Computed values

Q: What does DFT (r2SCAN) give for CrV2MoO6 (space group R3) (remark: not the ground state; doubtful)?
A: The lattice constant a is 5.026 Å and the lattice constant c is 14.09 Å.

Task: estimate the r2SCAN-L result for P substituting for Se (next to 1 Ta and 2 W) in Ta2NbWSe8 (space group Pmm2) (1 in 16) (remark: doubtful: it includes the strain energy of another functional's geometry).
Answer: substitution energy 1.2 eV

Task: estimate the DFT (r2SCAN) result for the (010) facet of Sr2GeNAs (space group P2_1/m) (film 7.9 angstroms in thickness).
Answer: surface energy 0.5 J/m²

Task: estimate the PET-OMat-S (machine-learned potential) result for an Au-on-Zn substitution (Au_Zn) in Cu7Zn (space group Fm-3m) (1 out of 4).
Answer: substitution energy 0.3 eV

Q: What does hybrid DFT (HSE06) give for Be2Ge2PAs3 (space group C2)?
A: The hole mass (harmonic mean over directions) is 0.212 m_e.

Q: What does mBEEF give for the (110) surface of MgMnAu2 (space group P4/mmm) (11.3 Å film)?
A: The density of states within about 0.2 eV of the Fermi level is 0.372 states/eV per atom, the spin polarisation near the Fermi level is -18.32 % and the largest spin moment on one atom is 4.329 μB.

Task: estimate the r2SCAN+D4 result for Rb2LiCdF6 (space group Fm-3m).
Answer: density of states within about 0.4 eV of the Fermi level 0.514 states/eV per atom

Q: What does DFT (PBEsol) give for a neutral Lu interstitial (Lu_i) in La2YLuO6 (space group R3) (30-atom cell, chemical potentials of the pure elements) (remark: doubtful: the cell, or its vacuum, may be too small for this result)?
A: The formation energy is 2.9 eV.

Q: What does hybrid DFT (HSE06) give for the (10-10) facet of Ir7Rh2 (space group P-31m) (film 8.1 angstroms in thickness) (remark: doubtful)?
A: The density of states within about 0.2 eV of the Fermi level is 0.826 states/eV per atom.

Q: What does DFT (PBEsol) give for Mg2Pd3Sb (space group P-3m1)?
A: The formation energy is -0.6 eV per atom.

Q: What does DFT (r2SCAN) give for a Hg-on-Al substitution (Hg_Al) (4-fold site) in Ba7Al4Ge9 (space group Fmm2) (1 out of 8)?
A: The lattice constant a is 10.41 Å, the lattice constant b is 26.04 Å, the lattice constant c is 8.682 Å, the mean distance from the doped site to its 4 nearest neighbours is 2.704 Å and the change in volume per atom is 0.853 %.

Q: What does DD-PBE0 give for Li2AgTlCl6 (space group R3) (remark: doubtful)?
A: The theoretical widest gap near the Fermi level is 3.452 eV.